{"formula": "clean Ir(111)", "case": "ordered monolayer of the alcohol C8H18O (R-OH → RO* + ½ H2, R = octyl), surface density 4.49 molecules per nm², 2 in each cell", "xc": "rev-vdW-DF2", "remark": "not checked against measurements; a thicker slab probably binds a little more strongly", "average reaction energy per adsorbate (uncoated surface and gas as reference, negative = favourable) [eV]": -0.57, "reaction energy per unit area relative to the uncoated surface and gas-phase molecules (negative = favorable) [eV/nm²]": -2.6}
{"formula": "the gas-phase protolysis Pt(CH2CHCH2)2 + HI → Pt(CH2CHCH2)I + CH3CHCH2", "xc": "PBE0-D3(BJ)//ωB97X-D3(BJ)", "remark": "the same calculation in ωB97M-V missed its lab check on activation energies", "TS enthalpy at 298 K relative to separated reactants (singlet pathway, step 1 of 2) [kJ/mol]": 16.4}
{"formula": "amorphous mixed oxide of indium, gallium and zinc in the atomic proportions 5:1:6", "case": "O atom (bonded to 3 In and 2 Zn; 2.65 Å from the defect) at an O vacancy (charge +2; the missing O was bonded to 1 In, 1 Ga and 2 Zn; nearest metals Zn at 1.9 Å, Zn at 2.2 Å, Ga at 2.4 Å, In at 2.6 Å and Zn at 3.1 Å)", "xc": "HSE06 on r2SCAN geometries", "remark": "such values missed their lab check; a learned potential made the glass", "electric quadrupole coupling constant C_Q of the O-17 nucleus [MHz]": 3.57}
{"formula": "hydroxylated (010) surface of β-Ga₂O₃ with terminal and bridging OH densities of 5.8 and 5.8 nm⁻², respectively", "case": "reaction OH* + EtOH → OEt* + H2O (surface group's replacement), 1.37 nm² surface cell", "xc": "transition-state theory on HSE06-D3(BJ)//r2SCAN+rVV10", "remark": "not checked against measurements; the barrier may be largely the molecule's release from another site; the products lie above the transition state", "log₁₀ of the rate of crossing the barrier from the gas, per free site, in s⁻¹, at p = 1 Torr and T = 100 °C": 4.5, "log₁₀ of the rate of crossing the barrier from the gas, per free site, in s⁻¹, at p = 1 Torr and T = 200 °C": 3.7, "log₁₀ of the rate of crossing the barrier from the gas, per free site, in s⁻¹, at p = 1 Torr and T = 300 °C": 3.2, "log₁₀ of the rate of crossing the barrier from the gas, per free site, in s⁻¹, at p = 1 Torr and T = 400 °C": 2.9, "common logarithm of the rate constant in s⁻¹ for the adsorbed reactant to cross the barrier at 100 °C": 5.0, "common logarithm of the rate constant in s⁻¹ for the adsorbed reactant to cross the barrier at 200 °C": 6.7}
{"formula": "clean AlN (101̄0)", "case": "reaction GaCl3(g) → GaCl2* + Cl* (dissociative adsorption; GaCl2 goes to the N atom and Cl to the Al atom) at two bonded surface atoms (bare Al and bare N), 1.23 nm² surface cell", "xc": "r2SCAN+rVV10", "remark": "this method missed its lab check on barriers; a higher saddle may lie on the way; the saddle covers only a later part of the step; the saddle covers only part of the step; the saddle may be that of another motion", "reverse barrier height Eb,rev [eV]": 0.25}
{"formula": "monoclinic HfO2", "sg": "P21/c", "case": "Sn on Hf's site next to W on Hf's site, charge -2, spin 1, about C1 symmetry, nucleus: O with 1 W at 1.99 Å, 1 Hf at 2.04 Å and 1 Sn at 2.28 Å, 1.99 Å from the atom with the most spin", "xc": "HSE", "remark": "the sign means little, as η is near 1", "¹⁷O quadrupole coupling constant [MHz]": -2.41, "ηQ": 0.97}
{"formula": "monoclinic ZrO2", "sg": "P21/c", "case": "La on Zr's site next to Ta on Zr's site, charge 0", "xc": "r²SCAN", "remark": "such values missed their lab check", "ΔEB(O 1s) w.r.t. perfect bulk (initial-state approx., 1 atom, 1.3 Å from defect center) [eV]": 0.13, "ΔEB(O 1s) w.r.t. perfect bulk (initial-state approx., 1 atom, 1.4 Å from defect center) [eV]": 0.21, "ΔEB(O 1s) w.r.t. perfect bulk (initial-state approx., 1 atom, 2.4 Å from defect center) [eV]": 0.46, "ΔEB(O 1s) w.r.t. perfect bulk (initial-state approx., 1 atom, 2.6 Å from defect center) [eV]": 0.07, "ΔEB(O 1s) w.r.t. perfect bulk (initial-state approx., 1 atom, 2.7 Å from defect center) [eV]": -0.36, "ΔEB(O 1s) w.r.t. perfect bulk (initial-state approx., 1 atom, 2.9 Å from defect center) [eV]": -0.10}
{"formula": "hydroxylated α-cristobalite SiO₂(101) (single silanols, 4.9 OH/nm²)", "case": "reaction Al-O-H* + Zr(NMe2)4 → Al-O-Zr(NMe2)3* + HNMe2 (next cycle's ligand exchange; following O-H* + AlMe3 → O-AlMe2* + CH4 and then O-AlMe2* + H2O → O-AlMe(OH)* + CH4 and then O-AlMe(OH)* + H2O → O-Al(OH)2* + CH4; the grafted Al is bonded to one O and one OH of the surface), 1.63 nm² supercell", "xc": "rev-vdW-DF2//r2SCAN+rVV10", "remark": "not checked against measurements; includes a rearrangement of the surface; the starting surface has a lower form", "ΔE_ads of the pre-reaction complex (negative when bound) [eV]": -2.06}
{"formula": "a-GaZnO (Ga:Zn = 1:5)", "case": "Zn atom (bonded to 4 O; 3.68 Å from the defect) at an O vacancy holding one H (charge -1; as H on metal; the missing O was bonded to 1 Ga and 3 Zn; nearest metals Ga at 1.6 Å, Zn at 1.7 Å, Zn at 2.1 Å, Zn at 2.2 Å and Zn at 3.0 Å)", "xc": "HSE06 on r2SCAN geometries", "remark": "such values missed their lab check; a learned potential made the glass; it may ionize in a larger cell; metals trap two of the electrons, and in HSE06 such forms are almost never as stable as charge +1", "⁶⁷Zn quadrupolar coupling constant C_Q [MHz]": 16.8}
{"formula": "NH₃ on Al-terminated D0₂₃-ZrAl₃(110)", "xc": "RPBE//rev-vdW-DF2", "remark": "the same calculation in rev-vdW-DF2 missed its lab check", "adsorption energy, with more negative values meaning stronger binding [eV]": -0.61}
{"formula": "HfS₂ (P-3m1) with 5.56% of the S sites occupied by N (1.7×10²¹ cm⁻³)", "case": "bulk layered host at its undoped r2SCAN+rVV10 lattice constants, regularly spaced neutral dopants, without spin-orbit effects", "xc": "r2SCAN on r2SCAN+rVV10 geometries", "remark": "not checked against measurements", "number of valence-band holes per acceptor": 1}
{"formula": "solid CrF₃", "sg": "R-3c", "case": "etch reaction CrF3(s) + Hacac(g) → CrF2(acac)(g) + HF(g)", "xc": "ωB97M-V//r2SCAN+rVV10", "remark": "only r2SCAN+rVV10 has a lab check's verdict", "overall reaction energy per atom removed [eV]": 2.93}
{"formula": "Si(C₆H₅)(OH)₂-OSiH₃ + HF + H₃O⁺ Si-O bond-cleavage step in water, on a cluster model of a low-κ film or silane monolayer", "case": "3 more waters included explicitly, 1 mol dm⁻³ etchant with its components already associated, proceeds associatively", "xc": "ωB97M-V/SMD//B3LYP-D4", "remark": "this method missed its lab check", "ΔG(separated reactants → reactant complex) at 25 °C [kJ/mol]": 18.5, "Gibbs energy change at 25 °C on going from the separated reactants to transition state 1 (Si-F formation accompanied by 2 H transfers) [kJ/mol]": 53.4, "ΔG of the first intermediate (adduct) vs. separated reactants at 25 °C [kJ/mol]": 19.9, "G(TS2) − G(separated reactants) for H transfer at 25 °C [kJ/mol]": 40.4, "ΔG(IM2) relative to isolated reactants (adduct, T = 25 °C) [kJ/mol]": 34.7, "G(TS3, H transfer) − G(isolated reactants) at 25 °C [kJ/mol]": 38.3}
{"formula": "gaseous RhI2", "case": "name: rhodium diiodide", "xc": "G0W0@ωB97X-D3(BJ)//ωB97X-D3(BJ)", "remark": "not checked against measurements; a ground state's spin is unsure", "binding energy of occupied level 1, counted from the highest, with levels of like energy grouped [eV]": 9.5, "binding energy of occupied level 2, counted from the highest, with levels of like energy grouped [eV]": 9.6, "binding energy of occupied level 3, counted from the highest, with levels of like energy grouped [eV]": 9.7, "binding energy of occupied level 4, counted from the highest, with levels of like energy grouped [eV]": 10.3, "binding energy of occupied level 5, counted from the highest, with levels of like energy grouped [eV]": 10.3, "binding energy of occupied level 6, counted from the highest, with levels of like energy grouped [eV]": 10.3}
{"formula": "wurtzite GaN", "sg": "P63mc", "case": "Mg on Ga's site next to Mn on Ga's site, charge -1, Cs symmetry, local vibrational mode: the 2nd highest of 4, in a phonon gap", "xc": "r²SCAN", "remark": "its lab check passed, but had no case like this", "harmonic vibrational frequency [cm⁻¹]": 372, "harmonic frequency with ²⁶Mg replacing ²⁴Mg at the defect's Mg site [cm⁻¹]": 367}
{"formula": "rutile germanium oxide", "sg": "P4₂/mnm", "case": "(As_Ge + Si_Ge) complex, charge 0, spin 1/2, about C2v symmetry, nucleus: Ge with 6 O at 1.87 to 1.92 Å, 2.93 Å from the atom with the most spin", "xc": "r2SCAN on HSE06 geometries", "remark": "this charge is never the stable one", "integrated spin magnetization in the atom's Voronoi volume [electrons]": 0.008}
{"formula": "gaseous SnCl2(NMe2)2", "case": "name: dichlorobis(dimethylamido)tin", "xc": "G0W0@ωB97X-D3(BJ)//ωB97X-D3(BJ)", "remark": "not checked against measurements", "binding energy of occupied level 8, counted from the highest, with levels of like energy grouped [eV]": 13.1, "binding energy of occupied level 9, counted from the highest, with levels of like energy grouped [eV]": 13.4, "binding energy of occupied level 10, counted from the highest, with levels of like energy grouped [eV]": 14.2, "binding energy of occupied level 11, counted from the highest, with levels of like energy grouped [eV]": 14.9, "binding energy of occupied level 12, counted from the highest, with levels of like energy grouped [eV]": 15.4, "binding energy of occupied level 13, counted from the highest, with levels of like energy grouped [eV]": 15.8}
{"formula": "ordered In₀.₅Ga₀.₅As", "case": "primary knock-on indium atom, near-[001] kick (about 3° off) in CuAu-ordered zinc blende, 144-atom cell, T = 0 K, struck atom bonded to 4 As, 50° from the nearest bond, line passing 2.0 Å from the As atom 1.7 Å ahead", "xc": "r2SCAN molecular dynamics", "maximum displacement of the primary knock-on atom after a recoil of 6.91 eV [Å]": 2.74, "maximum displacement of the primary knock-on atom after a recoil of 8.29 eV [Å]": 3.06, "maximum displacement of the primary knock-on atom after a recoil of 9.95 eV [Å]": 3.34, "maximum displacement of the primary knock-on atom after a recoil of 11.9 eV [Å]": 3.60, "maximum displacement of the primary knock-on atom after a recoil of 14.3 eV [Å]": 3.84, "maximum displacement of the primary knock-on atom after a recoil of 17.2 eV [Å]": 4.50}
{"formula": "uncovered (111) face of In₂O₃ in its bixbyite form", "case": "O atom (bonded to Mo) of intact adsorbed MoO2Cl2, at a coverage of 0.56/nm²", "xc": "HSE06 ΔSCF on r2SCAN+rVV10 geometries", "remark": "its lab check passed, but had no case like this; at best metastable, as a reacted form is lower; less sure, as electrons probably drifted into a level that the hole pulls down", "O 1s core-level binding energy (CLBE, from the surface's pre-adsorption vacuum level, aligned to one measured peak) [eV]": 536.73, "binding energy offset of the oxygen 1s photoemission peak from the substrate's own peak [eV]": 1.82}
{"formula": "transition state for diffusion of B into the Si-terminated hexagonal MoSi2(10-11) surface", "case": "B areal density 1.4 nm⁻², path endpoints: lowest-energy subsurface sites ≤ 2.15 Å and 2.15–4.3 Å deep", "xc": "rev-vdW-DF2", "remark": "the saddle leads to a state with a displaced host atom", "vibrational wavenumber of B in the frozen host (lower of two modes normal to the path) [cm⁻¹]": 554, "B vibrational frequency (higher of two transverse modes, frozen lattice) [cm⁻¹]": 559}
{"formula": "molybdenum", "sg": "Im3̄m", "case": "Ti_Mo–Cl_Mo defect pair, d = 2.40 Å vs 2.73 Å on the ideal lattice, 1 host neighbor in common, 108-site cell", "xc": "PBEsol on rescaled r2SCAN geometries", "remark": "the same calculation in r2SCAN missed its lab check on indium's pairs in Cu and Ag", "binding energy (positive for attraction) [eV]": 0.093}
{"formula": "a-InZnO (In:Zn = 1:5)", "case": "O atom (bonded to 5 Zn; to 4 Zn without the defect; 3.28 Å from the defect) at interstitial H (charge -1; as a hydroxyl; nearest metals Zn at 2.4 Å, Zn at 2.4 Å, Zn at 2.7 Å, Zn at 2.7 Å and Zn at 3.0 Å)", "xc": "r²SCAN", "remark": "not checked against measurements; a learned potential made the glass; it may ionize in a larger cell; metals trap two of the electrons, and in HSE06 such forms are almost never as stable as charge +1; includes a lasting rearrangement of the glass; without the cell's charged background, about 0.2 eV higher per unit of positive charge; with the core hole its sign may differ", "initial-state O 1s core-level shift (CLS) from the mean O binding energy in the defect-free film [eV]": 0.00, "defect-induced initial-state shift in the O 1s binding energy of the same atom [eV]": 0.03}
{"formula": "Si(100)-(2×1) with the dangling bond of every dimer atom saturated by one F", "case": "surface Si atom (bonded to 3 Si, and to N of the adsorbate; 1.4 Å below the adsorbate-free surface's top heavy atom) beside reacted ZrCp(NMe2)3 (split into C9H17FN2Zr (with F from the slab, on F) and C2H6N (on Si)), at a coverage of 0.85/nm²", "xc": "HSE06 ΔSCF on r2SCAN+rVV10 geometries", "remark": "its lab check passed, but had no case like this; other products may be lower; less sure, as electrons probably drifted into a level that the hole pulls down", "Si 2p3/2 core-level binding energy (CLBE, from the surface's pre-adsorption vacuum level, aligned to one measured peak) [eV]": 106.23, "binding energy offset of the silicon 2p3/2 photoemission peak from the substrate's own peak [eV]": 0.51}
{"formula": "clean wurtzite ZnO(101̄0) slab", "case": "ordered monolayer of the carboxylic acid C8H8O2 (R-COOH → RCOO* + H*, R = benzyl, H* on a surface anion), surface density 2.39 molecules per nm², 2 in each cell", "xc": "optB88-vdW on rev-vdW-DF2 geometries", "remark": "not checked against measurements", "average reaction energy per adsorbate (uncoated surface and gas as reference, negative = favourable) [eV]": -3.15}